According to r²SCAN on r²SCAN+rVV10 geometries, a surface Si atom (bonded to 3 O, and to O of the adsorbate; 3.4 Å below the adsorbate-free surface's top heavy atom) beside reacted MeCHO (inserted into a surface Si-O bond) on am-SiO2 with a surface F concentration of 4.1 at./nm² (surface coverage 0.69 nm⁻²) (remark: one small patch, and a learned potential made the glass; the surface is metastable, as it has a lower form; other products may be lower) has a ground-state QTAIM charge of Si of 3.23 e and an atoms-in-molecules (AIM) charge on Si with the core vacancy present and its charge counted of 3.49 e.